CoRuP (space group P4/nmm) by DFT-r2SCAN -> states at the Fermi level 0.29 per eV per atom